Calculated properties

Within LDA, perovskite SrTiO3 with 1 Mg for Ti and 1 O vacancy in 8 formula units (lowest arrangement found, stress-free, space group Pm, pseudocubic axes a ≤ b ≤ c) (remark: not checked against measurements; omits the quantum motion that keeps real SrTiO3 non-polar; includes local shifts around the defects) is found to have a mean polar off-centring of titanium along the a axis of 0.021 Å, a mean polar off-centring of titanium along the b axis of 0.019 Å and a c component of the average Ti polar displacement of 0.000 Å.
Within r2SCAN+rVV10, rutile TiO2–ZrO2 with (100) superlattice ordering (1 and 3 cation planes in turn, stress-free, space group P2, the ideal rutile cell's axes) (remark: not checked against measurements; undoped rutile TiO2 comes out much too soft) is found to have a mean polar off-centring of titanium along the a axis of 0.000 Å, a mean polar off-centring of titanium along the b axis of 0.000 Å and a c component of the average Ti polar displacement of 0.283 Å.